First-principles data

Compound	Symmetry	System	Functional	Remark	Result
monoclinic hafnium dioxide	P21/c	complex formed by a fluorine interstitial and a titanium substitutional on hafnium, ground-state configuration in each charge state	HSE	not checked against measurements	formation energy change ΔE_form at the VBM for defect charge -1 and a -1.5% hydrostatic change in cell volume -37 meV; formation energy change ΔE_form at the VBM for defect charge -1 and a +1.5% hydrostatic change in cell volume 55 meV; formation enthalpy change of the defect in charge state -1 with -2% equibiaxial strain in the (001) plane, Fermi energy at the valence-band edge -144 meV; formation enthalpy change of the defect in charge state -1 with +2% equibiaxial strain in the (001) plane, Fermi energy at the valence-band edge 96 meV; ΔE^f (q = -1, EF = Ev, σ ∥ [100], ε = -1%) -38 meV; ΔE^f (q = -1, EF = Ev, σ ∥ [100], ε = +1%) 37 meV
0.25 ML O(fcc)/Ir(111)-(2×2)	-	C atom (bonded to 3 H and N; one of 2 alike) of intact adsorbed HNMe2, 0.98 nm⁻² coverage	PBEsol ΔSCF on r2SCAN+rVV10 geometries	not checked against measurements	core-level C 1s binding-energy shift (relative to C bonded to 3 H and N in gaseous HNMe2, after adding the adsorbate-free surface's work function) -0.48 eV
B-doped wurtzite GaN with B on 8.33% of cation sites	-	film orientation (0001), biaxial strain +1%, one Ga44B4N48 SQS, switching path: uniform, via layered hexagonal	r²SCAN	-	spontaneous polarization Ps (half the switched charge along c) 134.0 μC/cm²
an isolated pair of neutral Se and Sb atoms	-	lowest electronic state found, spin-unrestricted	scalar-relativistic r2SCAN	spin-contaminated, so the true ground state's may differ	difference between the numbers of majority- and minority-spin electrons at 0.45 Å 1
gas-phase reaction LaCp2(SiMe3) → LaCp2 + SiMe3	-	-	ωB97M(2)//PBE0-D3(BJ)	not checked against measurements	bond dissociation enthalpy, ΔH_298 228.9 kJ/mol
am-InGaZnO4	-	Ga atom (bonded to 4 O; 2.49 Å from the defect) at interstitial H (charge -1; as a hydroxyl; nearest metals Zn at 2.3 Å, Ga at 2.3 Å, Ga at 2.5 Å, Ga at 2.6 Å and Zn at 2.9 Å)	LAK on r2SCAN geometries	such values missed their lab check; a learned potential made the glass; it may ionize in a larger cell; metals trap two of the electrons, and in HSE06 such forms are almost never as stable as charge +1; the sign means little, as η is near 1	⁷¹Ga quadrupolar coupling constant C_Q 20.0 MHz
polar orthorhombic (Pca21) Hf0.5Zr0.5O2 with Y on 6.25% of the cation sites, Ti on 3.12% of the cation sites and compensating vacancies on 1.56% of the O sites	-	stress-free, one quasi-random Zr15Hf14Y2TiO63 cell	r2SCAN+rVV10	-	effective coordination number of yttrium 6.8; mean interatomic distance from Y to its bonded neighbors 2.270 Å; effective coordination number of hafnium 6.7; mean interatomic distance from Hf to its bonded neighbors 2.129 Å; effective coordination number of zirconium 6.7; mean interatomic distance from Zr to its bonded neighbors 2.144 Å
gas-phase dissociative electron attachment e⁻ + BCl(OEt) → BCl⁻ + OEt	-	-	r2SCAN-D4//ωB97X-D3(BJ)	not checked against measurements; a structure keeps a stray imaginary mode	thermochemical threshold Eth(0 K) 4.12 eV